DFT results

monoclinic NH$_{4}$VO$_{2}$(SO$_{4}$)·3H$_{2}$O [P2$_{1}$], electron transport / r2SCAN with spin–orbit coupling (remark: The electrons are so heavy that they may hop rather than move in bands, which the calculation assumes) / Seebeck coefficient at 300 K (doping 1e+18 per cm³): -753 μV/K / Seebeck coefficient at 300 K (doping 1e+19 per cm³): -554 μV/K / Seebeck coefficient at 300 K (doping 1e+20 per cm³): -356 μV/K / Seebeck coefficient at 300 K (doping 1e+21 per cm³): -160 μV/K
tetragonal CsRb$_{2}$PdF$_{5}$ (cesium rubidium palladium fluoride) [P4/mbm], electron transport / HSE06 with spin–orbit coupling (remark: The electrons are so heavy that they may hop rather than move in bands, which the calculation assumes) / Seebeck coefficient at 300 K (doping 1e+18 per cm³): -796 μV/K / Seebeck coefficient at 300 K (doping 1e+19 per cm³): -598 μV/K / Seebeck coefficient at 300 K (doping 1e+20 per cm³): -399 μV/K / Seebeck coefficient at 300 K (doping 1e+21 per cm³): -194 μV/K
Ag2HgSnTe3S [Cm], holes / HSE06 with spin–orbit coupling / Seebeck coefficient at 300 K (doping 1e+18 per cm³): 384 μV/K / Seebeck coefficient at 300 K (doping 1e+19 per cm³): 205 μV/K / Seebeck coefficient at 300 K (doping 1e+20 per cm³): 97 μV/K / Seebeck coefficient at 300 K (doping 1e+21 per cm³): 57 μV/K
tetragonal Zr$_{3}$Ni$_{4}$Sb$_{2}$As$_{2}$ [I$\bar{4}$2m], electron transport / r2SCAN with spin–orbit coupling (remark: The undoped crystal's own electrons and holes change the coefficient by 10 μV/K or more up to 10¹⁸ per cm³ at 600 K and up to 10¹⁹ at 900 K, and the second set's often at heavier doping and lower temperature too. Those values hang on the gap, and on giving electrons and holes the same relaxation time. r2SCAN usually makes a gap too narrow. HSE06 gives these bands a gap of 0.75 eV) / Seebeck coefficient at 300 K (doping 1e+18 per cm³): -436 μV/K / Seebeck coefficient at 300 K (doping 1e+19 per cm³): -249 μV/K / Seebeck coefficient at 300 K (doping 1e+20 per cm³): -137 μV/K / Seebeck coefficient at 300 K (doping 1e+21 per cm³): -63 μV/K
orthorhombic GaAl$_{4}$Sb$_{5}$ (gallium aluminum antimonide) [Imm2], holes / r2SCAN with spin–orbit coupling (remark: The undoped crystal's own electrons and holes change the coefficient by 10 μV/K or more up to 10¹⁸ per cm³ at 900 K, and the second set's often at heavier doping and lower temperature too. Those values hang on the gap, and on giving electrons and holes the same relaxation time. r2SCAN usually makes a gap too narrow. HSE06 gives these bands a gap of 1.38 eV) / Seebeck coefficient at 300 K (doping 1e+18 per cm³): 424 μV/K / Seebeck coefficient at 300 K (doping 1e+19 per cm³): 233 μV/K / Seebeck coefficient at 300 K (doping 1e+20 per cm³): 85 μV/K / Seebeck coefficient at 300 K (doping 1e+21 per cm³): 26 μV/K
tetragonal BeSnSb$_{2}$ (beryllium tin antimonide) [I$\bar{4}$2d], electron transport / HSE06 with spin–orbit coupling / Seebeck coefficient at 300 K (doping 1e+18 per cm³): -404 μV/K / Seebeck coefficient at 300 K (doping 1e+19 per cm³): -214 μV/K / Seebeck coefficient at 300 K (doping 1e+20 per cm³): -76 μV/K / Seebeck coefficient at 300 K (doping 1e+21 per cm³): -34 μV/K
orthorhombic Ba$_{2}$SiS$_{4}$ [Pnma], holes / HSE06 with spin–orbit coupling / Seebeck coefficient at 300 K (doping 1e+18 per cm³): 672 μV/K / Seebeck coefficient at 300 K (doping 1e+19 per cm³): 474 μV/K / Seebeck coefficient at 300 K (doping 1e+20 per cm³): 278 μV/K / Seebeck coefficient at 300 K (doping 1e+21 per cm³): 100 μV/K
tetragonal CuBe$_{2}$GaTe$_{4}$ (copper beryllium gallium telluride) [I$\bar{4}$2m], electron transport / r2SCAN with spin–orbit coupling (remark: The undoped crystal's own electrons and holes change the coefficient by 10 μV/K or more up to 10¹⁸ per cm³ at 900 K, and the second set's often at heavier doping and lower temperature too. Those values hang on the gap, and on giving electrons and holes the same relaxation time. r2SCAN usually makes a gap too narrow. HSE06 gives these bands a gap of 1.37 eV) / Seebeck coefficient at 300 K (doping 1e+18 per cm³): -362 μV/K / Seebeck coefficient at 300 K (doping 1e+19 per cm³): -176 μV/K / Seebeck coefficient at 300 K (doping 1e+20 per cm³): -53 μV/K
Sr2BiInO6 [P21/c], holes / r2SCAN with spin–orbit coupling / Seebeck coefficient at 300 K (doping 1e+18 per cm³): 696 μV/K / Seebeck coefficient at 300 K (doping 1e+19 per cm³): 498 μV/K / Seebeck coefficient at 300 K (doping 1e+20 per cm³): 304 μV/K / Seebeck coefficient at 300 K (doping 1e+21 per cm³): 140 μV/K
cubic BaTiO$_{3}$ [Pm$\bar{3}$m], holes / HSE06 with spin–orbit coupling / Seebeck coefficient at 300 K (doping 1e+18 per cm³): 741 μV/K / Seebeck coefficient at 300 K (doping 1e+19 per cm³): 543 μV/K / Seebeck coefficient at 300 K (doping 1e+20 per cm³): 347 μV/K / Seebeck coefficient at 300 K (doping 1e+21 per cm³): 163 μV/K
tetragonal Ag$_{3}$SbS$_{4}$ [I$\bar{4}$2m], holes / HSE06 with spin–orbit coupling / Seebeck coefficient at 300 K (doping 1e+18 per cm³): 612 μV/K / Seebeck coefficient at 300 K (doping 1e+19 per cm³): 416 μV/K / Seebeck coefficient at 300 K (doping 1e+20 per cm³): 233 μV/K / Seebeck coefficient at 300 K (doping 1e+21 per cm³): 86 μV/K
WMoO6 [Amm2], electrons / HSE06 with spin–orbit coupling / Seebeck coefficient at 300 K (doping 1e+18 per cm³): -503 μV/K / Seebeck coefficient at 300 K (doping 1e+19 per cm³): -317 μV/K / Seebeck coefficient at 300 K (doping 1e+20 per cm³): -181 μV/K / Seebeck coefficient at 300 K (doping 1e+21 per cm³): -49 μV/K
monoclinic BaIn$_{2}$O$_{4}$ (barium indium oxide) [P2$_{1}$/m], holes / r2SCAN with spin–orbit coupling / Seebeck coefficient at 300 K (doping 1e+18 per cm³): 720 μV/K / Seebeck coefficient at 300 K (doping 1e+19 per cm³): 522 μV/K / Seebeck coefficient at 300 K (doping 1e+20 per cm³): 329 μV/K / Seebeck coefficient at 300 K (doping 1e+21 per cm³): 165 μV/K
In4SeS3 [Pmn21], electrons / r2SCAN with spin–orbit coupling (remark: The undoped crystal's own electrons and holes change the coefficient by 10 μV/K or more up to 10¹⁸ per cm³ at 900 K, and the second set's often at heavier doping and lower temperature too. Those values hang on the gap, and on giving electrons and holes the same relaxation time. r2SCAN usually makes a gap too narrow. HSE06 gives these bands a gap of 1.48 eV) / Seebeck coefficient at 300 K (doping 1e+18 per cm³): -407 μV/K / Seebeck coefficient at 300 K (doping 1e+19 per cm³): -217 μV/K / Seebeck coefficient at 300 K (doping 1e+20 per cm³): -72 μV/K
orthorhombic Ba$_{2}$Lu$_{2}$O$_{5}$ (barium lutetium oxide) [Ima2], holes / HSE06 with spin–orbit coupling / Seebeck coefficient at 300 K (doping 1e+18 per cm³): 542 μV/K / Seebeck coefficient at 300 K (doping 1e+19 per cm³): 343 μV/K / Seebeck coefficient at 300 K (doping 1e+20 per cm³): 151 μV/K / Seebeck coefficient at 300 K (doping 1e+21 per cm³): 53 μV/K
K2Pt [Fm-3m], holes / r2SCAN with spin–orbit coupling (remark: The undoped crystal's own electrons and holes change the coefficient by 10 μV/K or more up to 10¹⁸ per cm³ at 600 K and up to 10²⁰ at 900 K, and the second set's often at heavier doping and lower temperature too. Those values, of which some even have their sign reversed, hang on the gap, and on giving electrons and holes the same relaxation time. HSE06 gives these bands a gap of 1.79 eV; The holes are so heavy that they may hop rather than move in bands, which the calculation assumes) / Seebeck coefficient at 300 K (doping 1e+18 per cm³): 831 μV/K / Seebeck coefficient at 300 K (doping 1e+19 per cm³): 632 μV/K / Seebeck coefficient at 300 K (doping 1e+20 per cm³): 434 μV/K / Seebeck coefficient at 300 K (doping 1e+21 per cm³): 238 μV/K
MgZr4O9 [C2/m], holes / HSE06 with spin–orbit coupling (remark: The holes are so heavy that they may hop rather than move in bands, which the calculation assumes) / Seebeck coefficient at 300 K (doping 1e+18 per cm³): 617 μV/K / Seebeck coefficient at 300 K (doping 1e+19 per cm³): 418 μV/K / Seebeck coefficient at 300 K (doping 1e+20 per cm³): 223 μV/K / Seebeck coefficient at 300 K (doping 1e+21 per cm³): 56 μV/K
NH4LiBeF4 [Pna21], holes / r2SCAN with spin–orbit coupling (remark: The holes are so heavy that they may hop rather than move in bands, which the calculation assumes) / Seebeck coefficient at 300 K (doping 1e+18 per cm³): 796 μV/K / Seebeck coefficient at 300 K (doping 1e+19 per cm³): 598 μV/K / Seebeck coefficient at 300 K (doping 1e+20 per cm³): 400 μV/K / Seebeck coefficient at 300 K (doping 1e+21 per cm³): 203 μV/K
tetragonal AgCuInGaTe$_{4}$ [I$\bar{4}$], electron transport / HSE06 with spin–orbit coupling / Seebeck coefficient at 300 K (doping 1e+18 per cm³): -192 μV/K / Seebeck coefficient at 300 K (doping 1e+19 per cm³): -64 μV/K / Seebeck coefficient at 300 K (doping 1e+20 per cm³): -50 μV/K
tetragonal In$_{2}$AsP [P$\bar{4}$m2], electron transport / r2SCAN with spin–orbit coupling (remark: The undoped crystal's own electrons and holes change the coefficient by 10 μV/K or more up to 10¹⁸ per cm³ at 900 K, and the second set's often at heavier doping and lower temperature too. Those values hang on the gap, and on giving electrons and holes the same relaxation time. r2SCAN usually makes a gap too narrow. HSE06 gives these bands a gap of 0.81 eV) / Seebeck coefficient at 300 K (doping 1e+18 per cm³): -126 μV/K / Seebeck coefficient at 300 K (doping 1e+19 per cm³): -41 μV/K
hexagonal ScAgSn intermetallic [P$\bar{6}$2m], holes / r2SCAN with spin–orbit coupling (remark: The undoped crystal's own electrons and holes change the coefficient by 10 μV/K or more up to 10²¹ per cm³ at 300 K, up to 10²¹ at 600 K and up to 10²¹ at 900 K, and the second set's often at heavier doping and lower temperature too. Those values, of which some even have their sign reversed, hang on the overlap, and on giving electrons and holes the same relaxation time. r2SCAN can close a real gap. HSE06 gives these bands no gap) / Seebeck coefficient at 300 K (doping 1e+18 per cm³): -10 μV/K / Seebeck coefficient at 300 K (doping 1e+19 per cm³): -10 μV/K / Seebeck coefficient at 300 K (doping 1e+20 per cm³): -11 μV/K / Seebeck coefficient at 300 K (doping 1e+21 per cm³): 14 μV/K
tetragonal Zr2Pd2AlBi [I-42d], electron transport / r2SCAN with spin–orbit coupling (remark: The undoped crystal's own electrons and holes change the coefficient by 10 μV/K or more up to 10¹⁸ per cm³ at 600 K and up to 10¹⁹ at 900 K, and the second set's often at heavier doping and lower temperature too. Those values hang on the gap, and on giving electrons and holes the same relaxation time. HSE06 gives these bands a gap of 0.68 eV) / Seebeck coefficient at 300 K (doping 1e+18 per cm³): -509 μV/K / Seebeck coefficient at 300 K (doping 1e+19 per cm³): -317 μV/K / Seebeck coefficient at 300 K (doping 1e+20 per cm³): -164 μV/K / Seebeck coefficient at 300 K (doping 1e+21 per cm³): -47 μV/K
trigonal ZnPtTeO$_{6}$ [P$\bar{3}$1c], holes / r2SCAN with spin–orbit coupling / Seebeck coefficient at 300 K (doping 1e+18 per cm³): 787 μV/K / Seebeck coefficient at 300 K (doping 1e+19 per cm³): 589 μV/K / Seebeck coefficient at 300 K (doping 1e+20 per cm³): 390 μV/K / Seebeck coefficient at 300 K (doping 1e+21 per cm³): 191 μV/K
orthorhombic K$_{2}$ZrO$_{3}$ (potassium zirconium oxide) [Pnma], electron transport / HSE06 with spin–orbit coupling / Seebeck coefficient at 300 K (doping 1e+18 per cm³): -410 μV/K / Seebeck coefficient at 300 K (doping 1e+19 per cm³): -219 μV/K / Seebeck coefficient at 300 K (doping 1e+20 per cm³): -72 μV/K